Simulation summary

With PET-OMAD-S (machine-learned potential), we obtain for LuYPCl (R3m, no. 160) (remark: doubtful: it relaxed to a cell whose proportions differ from the given one's by over 8%) a stiffness matrix element C44 of 24.93 GPa, a Poisson's ratio from the Hill-averaged bulk and shear moduli of 0.270, an aggregate compressional wave velocity V_P of 3.554 km/s, an aggregate shear-wave velocity V_S of 1.995 km/s and an elastic Debye temperature θ_D of 238.5 K.
Calculations on ordered TaAs0.5P0.5 (P-6m2, no. 187) with SevenNet-l3i5 (machine-learned potential) yield a stiffness matrix element C44 of 142.0 GPa.